Calculated properties

Task: estimate the RPBE//r²SCAN+rVV10 result for the reaction Zr* + 4 F* + 3 Hacnac(g) → Zr vacancy + ZrF(acnac)3(g) + 3 HF(g) (acnac = 4-iminopent-2-en-2-olate) at a top Zr atom (originally bonded to 6 F) on β-ZrF4 (100) surface (surface unit cell of 1.54 nm²) (remark: r2SCAN+rVV10 missed its lab check on which materials etch).
Answer: energy change of the overall reaction per etched atom 2.31 eV

Q: What does RPBE give for one Zr adatom at the A step of Rh(111), the step with a square microfacet (remark: the same calculation in r2SCAN+rVV10 missed its lab check on metal adatoms)?
A: The adsorption energy at the step foot, relative to the free atom (negative = bound) is -7.869 eV.

Q: What does LAK on r²SCAN geometries give for a Ga atom (bonded to 4 O; 3.55 Å from the defect) at interstitial H (charge +1; as a hydroxyl; nearest metals Ga at 2.3 Å, Zn at 2.5 Å, Ga at 2.7 Å, In at 2.7 Å and Ga at 3.0 Å) in amorphous In-Ga-Zn oxide (In:Ga:Zn = 3:2:1) (remark: such values missed their lab check; a learned potential made the glass)?
A: The ⁷¹Ga NMR quadrupolar coupling parameter C_Q is 20.8 MHz.

Q: What does r²SCAN+rVV10 give for tetragonal (P42/nmc) HfO2 with La on 6.25% of the cation sites and compensating vacancies on 1.56% of the O sites, with the dopants filling adjacent cation planes in turn, normal to the polar phase's c axis (stress-free, Hf30La2O63 cell) (remark: the tetragonal cell is distorted, and is tetragonal only on average)?
A: The ⟨Z*⟩ of La is 4.24 e, the ⟨Z*⟩ of Hf is 5.23 e and the ⟨Z*⟩ of O is -2.62 e.

Q: What does optB86b-vdW give for a 5-layer stack of MoSe2 in AbA BcB AbA BcB CaC stacking (sites lettered from the bottom, anions in capitals) (remark: not checked against measurements)?
A: The valence band edge referenced to the upper vacuum level is -5.256 eV and the conduction band edge with respect to the vacuum level above the slab is -4.322 eV.

Q: What does PBEsol ΔSCF on r²SCAN+rVV10 geometries give for a Cl atom (bonded to 3 Ni of the surface) of the adsorbed product of the step MoCl5 → MoCl4* + Cl* on Ni(111) (clean surface) (at a coverage of 1.20/nm²) (remark: its lab check passed, but had no case like this; the product may have lower forms)?
A: The Cl 2p3/2 binding energy (referenced to the Fermi level, calibrated to one measured line) is 198.51 eV.

Q: What does G0W0@ωB97X-D3(BJ)//ωB97X-D3(BJ) give for gaseous CH3CF3 (name: 1,1,1-trifluoroethane) (remark: not checked against measurements)?
A: The E_B of occupied level 7 (numbered from the HOMO, degenerate levels grouped) is 20.3 eV, the E_B of occupied level 8 (numbered from the HOMO, degenerate levels grouped) is 22.7 eV, the E_B of occupied level 9 (numbered from the HOMO, degenerate levels grouped) is 25.8 eV, the E_B of occupied level 10 (numbered from the HOMO, degenerate levels grouped) is 38.5 eV and the E_B of occupied level 11 (numbered from the HOMO, degenerate levels grouped) is 40.9 eV.

Task: estimate the HSE06 result for Ag replacing Si in zinc-blende Si0.5Ge0.5 (an ordered alloy, charge -2, spin 1/2, about C1 symmetry, nucleus: Ag with 4 Ge at 2.44 to 2.49 Å, part of the defect, 2.49 Å from the atom with the most spin) (remark: transition-metal guests' couplings missed their lab check; the orbital term is left out, and may be large).
Answer: anisotropic ¹⁰⁷Ag hyperfine constant b (A_∥ = a + 2b) -14.9 MHz